Simulation summary

rev-vdW-DF2 gives the reaction Zr(cyclo[CCHCHCHCH])(Cp)* → Zr(Cp)* + cyclo[CCHCHCHCH]* on Al-terminated D023-ZrAl3(110) a Zr-C separation at the saddle point for the dissociating bond of 3.39 Å, a magnitude of the TS imaginary frequency with the slab atoms held fixed of 131 cm^-1, a net Bader charge on the adsorbate in the activated complex of -0.67 e and a zero-point energy correction to the forward activation energy of -0.02 eV.